Computed values

At the PBE level, FeCoB2 (P21/m) (-1.6% biaxial strain in the (001) plane) shows an electronic DOS in a window of about ±0.2 eV centered on the Fermi energy of 0.645 states/eV per atom, a degree of spin polarisation around EF of -64.23 %, a largest local spin magnetic moment μ_spin of 1.106 μ_B, an energy relative to the unstrained structure of 5.665 meV atom⁻¹ and a ⟨σ∥⟩ (tension positive) of -7.366 GPa.
At the PBEsol level, TaSiC2 (P3m1) shows a ΔHf of 0.10 eV/atom.
At the PBE+D3 level, rock-salt LaP (+3.6% shear strain between [110] and [001]) shows an energy relative to the unstrained structure of 3.431 meV atom⁻¹ and a τ of 1.117 GPa.
According to PBE+U, HgCo3OF6 (Cmc21) has a length of lattice vector a of 7.152 angstrom, a lattice constant b of 12.36 angstrom and a c-axis lattice parameter of 6.169 angstrom.